rhombohedral FSiSr (space group R-3m) was studied in DFT-r2SCAN, where its bulk modulus B<sub>0</sub> equals 65 GPa.